{"formula": "hexagonal Ni3Sn", "xc": "DFT (PBEsol)", "near-Fermi-level density of states (DOS, window half-width ≈ 0.2 eV) [states/eV per atom]": 0.599, "energy relative to the Pm-3m phase [meV atom⁻¹]": 0.61}
{"formula": "tetragonal ZnNiP", "sg": "P4/nmm", "xc": "SCAN", "near-Fermi-level density of states (DOS, window half-width ≈ 0.2 eV) [states/eV per atom]": 0.383}
{"formula": "tetragonal CaNb2Pt2", "sg": "I4/mmm", "xc": "rVV10", "near-Fermi-level density of states (DOS, window half-width ≈ 0.2 eV) [states/eV per atom]": 1.140}
{"formula": "trigonal HfZrSe2Te2", "sg": "P-3m1", "case": "-1% biaxial strain in the (0001) plane", "xc": "r²SCAN+D3(BJ)", "near-Fermi-level density of states (DOS, window half-width ≈ 0.2 eV) [states/eV per atom]": 0.215, "ΔE vs. the undeformed cell [meV atom⁻¹]": 2.078, "mean in-plane stress (negative in compression) [GPa]": -1.216}